{"formula": "non-crystalline Ga-Zn oxide of metal composition Ga:Zn = 5:1", "case": "Ga atom (bonded to 5 O; 2.40 Å from the defect) at interstitial H (charge -1; as a hydroxyl; nearest metals Zn at 2.4 Å, Ga at 2.4 Å, Ga at 2.9 Å, Ga at 3.1 Å and Ga at 3.6 Å)", "xc": "r2SCAN", "remark": "not checked against measurements; a learned potential made the glass; metals trap two of the electrons, and in HSE06 such forms are almost never as stable as charge +1; includes a lasting rearrangement of the glass; without the cell's charged background, about 0.2 eV higher per unit of positive charge; with the core hole its sign may differ", "initial-state Ga 1s core-level shift (CLS) from the mean Ga binding energy in the defect-free film [eV]": -0.04, "initial-state gallium 1s core-electron binding energy minus that of the same atom without the defect [eV]": 0.27}
{"formula": "gas-phase dissociation AuMe2(PMe3) → AuMe2 + PMe3", "xc": "r2SCAN-D4//ωB97X-D3(BJ)", "remark": "not checked against measurements", "ΔE_diss(0 K) [eV]": 1.18}
{"formula": "Si–O bond cleavage in Si(OH)3-OSi(OH)3 (a cluster model of SiO2) by OH⁻ in aqueous solution", "case": "1 further explicit water, etchant at 1 mol/L, associative path", "xc": "r2SCAN-D4/SMD//B3LYP-D4", "remark": "this method missed its lab check; the change with temperature is unreliable; with so few waters the separated reactants lie too high, so the etchant seems too reactive", "log10 k (Eyring, per bond, k in s⁻¹, 80 °C, 1 M etchant)": 4.7}
{"formula": "H-covered Si(100)-p(2×1) with all dimers doubly occupied (one H per dimer Si)", "case": "surface Si atom (bonded to H and 3 Si; 1.3 Å below the adsorbate-free surface's top heavy atom) beside reacted NF3 (split into FN (on Si) and 2 × F (on Si)), coverage 0.85 per nm²", "xc": "r2SCAN on r2SCAN+rVV10 geometries", "remark": "other products may be lower", "Bader effective charge of silicon in the ground state [e]": 0.59, "final-state Bader charge of Si, including the core-hole charge [e]": -0.82}
{"formula": "gas-phase dissociative electron attachment e⁻ + SiH3Ph → SiH3 + Ph⁻", "xc": "r2SCAN-D4//ωB97X-D3(BJ)", "remark": "not checked against measurements", "minimum energy thermochemically required for the reaction at 0 K [eV]": 2.95}
{"formula": "Si-Si bond cleavage in Si(SiH3)2(OH)-SiH3 (a cluster model of silicon) by F⁻ in aqueous solution", "case": "1 further explicit water, etchant at 1 mol/L, associative path", "xc": "r2SCAN-D4/SMD//B3LYP-D4", "remark": "this method missed its lab check; the change with temperature is unreliable; B3LYP-D4 and ωB97M-V disagree, so the saddle may be misplaced; with so few waters the separated reactants lie too high, so the etchant seems too reactive", "log10 k (Eyring, per bond, k in s⁻¹, 80 °C, 1 M etchant)": 7.0}
{"formula": "6-atom rhodium cluster supported on bare β-Si3N4(0001)", "case": "lowest form found, unreacted with the surface", "xc": "rev-vdW-DF2", "remark": "the same calculation in r2SCAN+rVV10 missed its lab check; a larger cell may hold a lower, longer shape; rests on an intact structure that is metastable against reacting with the surface; the surface is metastable, as it has a lower form", "island binding energy per atom with respect to well-separated adatoms (> 0 if bound) [eV]": 0.12, "energy per atom relative to the bulk metal [eV]": 0.66, "cohesive energy per atom of the adsorbed cluster, including its bonding to the surface, vs. free atoms (positive = bound) [eV]": 5.45, "splitting energy into 4-atom + 2-atom adsorbed clusters [eV]": -0.14, "splitting energy into 3-atom + 3-atom adsorbed clusters [eV]": -0.75}
{"formula": "reaction Ir(EtCp)(chd)(g) + 35/2 H2(g) → Ir(s) + 13 CH4(g)", "case": "chd: 1,3-cyclohexadiene", "xc": "rev-vdW-DF2", "remark": "this method missed its lab check, putting depositions too far uphill", "ΔEel for the reaction [eV]": -14.19, "ΔG at 200 °C with each gas at 1 bar [eV]": -9.39, "ΔG at 300 °C with each gas at 1 bar [eV]": -8.92, "ΔG at 400 °C with each gas at 1 bar [eV]": -8.39}
{"formula": "(CH3)3CNH on the mixed hafnium/nitrogen-terminated HfN (100) surface", "xc": "rev-vdW-DF2", "remark": "this method missed its lab check; the program warned about an electronic state", "energy of formation from CH4(g), NH3(g) and H2(g) [eV]": 1.28}
{"formula": "amorphous Ga2O3", "case": "O atom (bonded to 3 Ga; 2.92 Å from the defect) at interstitial H (charge -1; as H on metal; nearest metals Ga at 1.5 Å, Ga at 2.3 Å, Ga at 3.0 Å, Ga at 3.4 Å and Ga at 3.5 Å)", "xc": "HSE06 on r2SCAN geometries", "remark": "such values missed their lab check; a learned potential made the glass; usually not the lowest form at this charge; includes a lasting rearrangement of the glass", "¹⁷O NMR quadrupolar coupling parameter C_Q [MHz]": 4.22}
{"formula": "Zr at the Σ5 (210)[001] symmetric tilt grain boundary in bcc Mo", "case": "one solute atom per 0.89 nm²", "xc": "PBEsol", "remark": "only its sign in r2SCAN was checked against measurements", "Rice-Wang change in work of separation per solute atom, solute at its most stable site on either fracture surface (negative if embrittling) [eV]": -0.61}
{"formula": "TaAs", "sg": "I41md", "case": "freestanding 0.8-nm-diameter nanowire oriented along the [110] direction, 14 atoms per repeat, as Ta7As7, 300 K, current along the wire", "xc": "PBEsol + non-self-consistent spin-orbit coupling on rescaled r2SCAN geometries", "remark": "not checked against measurements; partly reconstructed from the ideal cut; very sensitive to the Fermi level", "Sharvin conductance [G₀]": 1.00, "Sharvin conductance per unit area [×10¹⁵ S/m²]": 0.157, "Sharvin conductance per unit area relative to the bulk value": 4.39, "bulk-normalized conductivity (CRTA, same τ as bulk)": 3.82}
{"formula": "bare wurtzite ZnO(10-10)", "case": "ordered monolayer of the thiol C4H10S (R-SH → RS* + H*, R = butyl, H* on a surface anion), 2.98 molecules per nm², 1 per cell", "xc": "rev-vdW-DF2", "number of gauche dihedrals in the tail chains [per cell]": 0, "⟨N_bonds⟩ (molecule–surface) [per molecule]": 2, "mean S_ads–Zn_surf bond length [Å]": 2.40}
{"formula": "bare ruthenium(0001)", "case": "HfCl4 adsorbed on a full inhibitor layer of benzaldehyde (bound by benzaldehyde → C7H5O* + ½ H2; 2.5 per nm²), less one molecule per cell,, 1.57 nm² cell, gas at 10 Pa", "xc": "transition-state theory on rev-vdW-DF2//r2SCAN+rVV10", "remark": "not checked against measurements; with estimated vibrations", "log10 θ_mol,eq (fractional, non-reactive) at 250 °C": -1.7}
{"formula": "hexagonal La2O3", "case": "Zn substitutional on La (ZnLa), net spin 0 μB at charge -1 and 1 μB at charge -2", "xc": "HSE06", "remark": "one charge is never the lowest (negative U); from an extrapolated curve; such values missed their lab check", "Franck–Condon shift dFC in charge state -2, from the geometry of charge state -1 [eV]": 1.33}
{"formula": "RuAl", "sg": "Pm-3m", "case": "vacancy-mediated Fe diffusion, on Ru's site, paired with a vacancy of Ru", "xc": "optB86b-vdW on r2SCAN geometries", "remark": "not checked against measurements", "solute–vacancy binding energy (positive = attractive) [eV]": 0.05}